Computed values

- KFe2(HSeO3)(SeO3)3 in P2: r²SCAN+U number of electrons in occupied 3p states per K atom 6.0, normalized first moment of the occupied K 3p projected density of states about the VBM -11.08 eV, number of electrons in occupied 3d states per Fe atom 5.6, normalized first moment of the occupied Fe 3d projected density of states about the VBM -5.81 eV, number of electrons in occupied 1s states per H atom 0.4, normalized first moment of the occupied H 1s projected density of states about the VBM -7.50 eV